Calculated properties

When the dissociation of adsorbed HCHO into adsorbed HCO and H on the Al/Ni-terminated NiAl(110) surface is calculated with harmonic transition-state theory on optB88-vdW//rev-vdW-DF2 (remark: the same calculation in rev-vdW-DF2 missed its lab check on barriers), the log10(k_f/s⁻¹) at 200 °C is 5.8, the log10(k_f/s⁻¹) at 300 °C is 7.2, the log10(k_f/s⁻¹) at 400 °C is 8.1, the log10 of the site-normalized backward rate constant in s⁻¹ at unit coverages, 300 °C is 8.5 and the log₁₀ of the surface reaction probability per collision from the gas phase at 300 °C is -0.2. We ran harmonic transition-state theory on optB88-vdW//rev-vdW-DF2 on SiH₃CH₃* → CH₃* + SiH₃* on Ru/Si-terminated RuSi(110) with the CsCl structure (remark: the same calculation in rev-vdW-DF2 missed its lab check on barriers; it probably has a faster way to split) and found that its log10(k_f/s⁻¹) at 200 °C is -1.5, its log10(k_f/s⁻¹) at 300 °C is 0.9, its log10(k_f/s⁻¹) at 400 °C is 2.7, its log10 of the site-normalized backward rate constant in s⁻¹ at unit coverages, 300 °C is 6.0 and its log₁₀ of the surface reaction probability per collision from the gas phase at 300 °C is -2.9. When Mo(CH₃C(CH₂)(CH₃)N)* → Mo* + CH₃C(CH₂)(CH₃)N* on Mo(111) is calculated with harmonic transition-state theory on r²SCAN+rVV10//rev-vdW-DF2 (remark: the same calculation in rev-vdW-DF2 missed its lab check on barriers), the log10(k_f/s⁻¹) at 200 °C is 3.5, the log10(k_f/s⁻¹) at 300 °C is 5.2, the log10(k_f/s⁻¹) at 400 °C is 6.4 and the log10 of the site-normalized backward rate constant in s⁻¹ at unit coverages, 300 °C is 6.7. When HCOOH* + Cl* → HCOO* + HCl* on Rh(111) (6.0 Cl/nm² precoverage) (in-plane cell area 1.01 nm²) is calculated with harmonic transition-state theory on RPBE//rev-vdW-DF2, the log10 of the forward rate constant in site⁻¹ s⁻¹ at 200 °C and unit coverages is 2.6, the log10 of the forward rate constant in site⁻¹ s⁻¹ at 300 °C and unit coverages is 4.3, the log10 of the forward rate constant in site⁻¹ s⁻¹ at 400 °C and unit coverages is 5.6 and the log10 of the site-normalized backward rate constant in s⁻¹ at unit coverages, 300 °C is 8.3. We ran harmonic transition-state theory on rev-vdW-DF2 on the elementary step CH₃N(CH₂)CH₂O* + * → CH₃N(CH₂)CHO* + H* on Cu(111) (remark: this method missed its lab check on barriers) and found that its log10(k_f/s⁻¹) at 200 °C is 8.6, its log10(k_f/s⁻¹) at 300 °C is 9.5, its log10(k_f/s⁻¹) at 400 °C is 10.1 and its log10 of the site-normalized backward rate constant in s⁻¹ at unit coverages, 300 °C is 6.2. When cyclo[C(C(CH)(CH₂))CCHC(CH₂)CHCH]_ad + O_ad → cyclo[C(C(C)(CH₂))CCHC(CH₂)CHCH]_ad + OH_ad on the (101̄5) surface of Ru is calculated with harmonic transition-state theory on optB88-vdW//rev-vdW-DF2 (remark: the same calculation in rev-vdW-DF2 missed its lab check on barriers), the log10 of the forward rate constant in site⁻¹ s⁻¹ at 200 °C and unit coverages is -2.8, the log10 of the forward rate constant in site⁻¹ s⁻¹ at 300 °C and unit coverages is 0.0, the log10 of the forward rate constant in site⁻¹ s⁻¹ at 400 °C and unit coverages is 2.0 and the log10 of the site-normalized backward rate constant in s⁻¹ at unit coverages, 300 °C is 1.2. When AlH(CH₃)Cl(a) → AlH(CH₃)(a) + Cl(a) on the Al-terminated (001) face of θ-CuAl₂ is calculated with harmonic transition-state theory on rev-vdW-DF2 (remark: this method missed its lab check on barriers), the log10(k_f/s⁻¹) at 200 °C is 10.5, the log10(k_f/s⁻¹) at 300 °C is 10.9, the log10(k_f/s⁻¹) at 400 °C is 11.2, the log10 of the site-normalized backward rate constant in s⁻¹ at unit coverages, 300 °C is 11.8 and the log₁₀ of the surface reaction probability per collision from the gas phase at 300 °C is 0.0. We ran harmonic transition-state theory on RPBE//rev-vdW-DF2 on the reaction CH2NC* → CH2* + CN* on W(110) and found that its log10(k_f/s⁻¹) at 200 °C is 7.7, its log10(k_f/s⁻¹) at 300 °C is 8.7, its log10(k_f/s⁻¹) at 400 °C is 9.4 and its log10 of the site-normalized backward rate constant in s⁻¹ at unit coverages, 300 °C is -4.8. When the MoO(a) → Mo(a) + O(a) dissociation step on the Si-terminated (112) facet of tetragonal MoSi₂ is calculated with harmonic transition-state theory on r²SCAN+rVV10//rev-vdW-DF2 (remark: the same calculation in rev-vdW-DF2 missed its lab check on barriers; the saddle has no imaginary mode on a rigid slab; a much lower path may exist), the log10(k_f/s⁻¹) at 200 °C is -0.5, the log10(k_f/s⁻¹) at 300 °C is 1.8, the log10(k_f/s⁻¹) at 400 °C is 3.5 and the log10 of the site-normalized backward rate constant in s⁻¹ at unit coverages, 300 °C is 6.2. We ran harmonic transition-state theory on r²SCAN+rVV10//rev-vdW-DF2 on HCN* → CH* + N* over Ir(111) with a CH precoverage of 5.8 per nm² (in-plane cell area 1.03 nm²) (remark: the same calculation in rev-vdW-DF2 missed its lab check on clean surfaces' barriers) and found that its log10(k_f/s⁻¹) at 200 °C is -0.6, its log10(k_f/s⁻¹) at 300 °C is 1.7, its log10(k_f/s⁻¹) at 400 °C is 3.3, its log10 of the site-normalized backward rate constant in s⁻¹ at unit coverages, 300 °C is -3.1 and its log10(reaction probability per collision from the gas) at 300 °C, site blocking by the layer ignored is -5.5. When the reaction CH2CCC* → CH2C* + C2* on Ni/Si-terminated NiSi(111) is calculated with harmonic transition-state theory on optB88-vdW//rev-vdW-DF2 (remark: the same calculation in rev-vdW-DF2 missed its lab check on barriers; the surface itself rearranges; the barrier may be far too high, as the path may not begin at the reactant's lowest pose), the log10(k_f/s⁻¹) at 200 °C is -6.1, the log10(k_f/s⁻¹) at 300 °C is -2.6, the log10(k_f/s⁻¹) at 400 °C is 0.0 and the log10 of the site-normalized backward rate constant in s⁻¹ at unit coverages, 300 °C is 1.4. We ran harmonic transition-state theory on rev-vdW-DF2 on the reaction CH₃(a) → CH₂(a) + H(a) on δ-Ni₂Si(100), Ni termination, b < a < c axis convention (remark: this method missed its lab check on barriers; the saddle has no imaginary mode on a rigid slab) and found that its log10(k_f/s⁻¹) at 200 °C is 6.5, its log10(k_f/s⁻¹) at 300 °C is 7.7, its log10(k_f/s⁻¹) at 400 °C is 8.5 and its log10 of the site-normalized backward rate constant in s⁻¹ at unit coverages, 300 °C is 10.8.